First-principles data

Q: What does DD-RSH-CAM give for a substitutional tantalum impurity at the gallium site (Ta_Ga) in ordered Ga0.5Al0.5Sb in P-4m2, tetragonal (chemically ordered alloy)?
A: The r_min(Ta–Sb), charge state q = +1 is 2.69 Å, the magnitude of the Ta displacement from its lattice site for defect charge +1 is 0.03 Å, the r_min(Ta–Sb), charge state q = 0 is 2.71 Å and the magnitude of the Ta displacement from its lattice site for defect charge 0 is 0.02 Å.